Simulation summary

| crystal | symmetry | theory | result | experiment |
|---|---|---|---|---|
| lanthanum iodide LaI3 | Cmcm, No. 63 | SevenNet-l3i5+D3(BJ) (machine-learned potential) | formation energy -1.89 eV/atom | formation enthalpy -160 kcal/mol (298 K) |
| Y3MgPt4Sb4 | P-43m | r²SCAN | volume 23.2 Å³/atom | - |